Calculated properties

| formula | symmetry | theory | formation energy [eV atom⁻¹] |
|---|---|---|---|
| Ba4YFe3O12 | P-1, #2 | r²SCAN+U | -2.46 |
| CuInSn | C2/m | r²SCAN | 0.05 |
| YBiO4 | I41/a | r²SCAN | -2.20 |
| TbFeSi | P4/nmm, #129 | r²SCAN | -0.55 |